Simulation summary

## Co<sub>2</sub>Ir (space group Pnma, no. 62), 193Ir nuclear gamma resonance (NGR) spectrum
r²SCAN results
iridium isomer shift referenced to metallic iridium: 0.56 mm/s

## Y5CoZn4 (space group P4/mmm)
r²SCAN results
Co-site V<sub>zz</sub>: 0.65 ×10²¹ V/m²
η of the EFG at Co: 0.00
magnitude of e²qQ/h at the Co site: 6.59 MHz
highest nuclear quadrupole resonance frequency of cobalt: 1.41 MHz